Ag5Al3 [Cm, no. 8], neutral interstitial H (H(i)), 32-atom cell, Ag-rich / PET-OMAD-S (machine-learned potential) / formation energy E_f: 0.63 eV
Sr2Pt3Sn [R-3m, no. 166], neutral Sr vacancy (V(Sr)), 24-atom cell, from the pure elements / MACE-MPA-0 (machine-learned potential) / formation energy E_f: 1.13 eV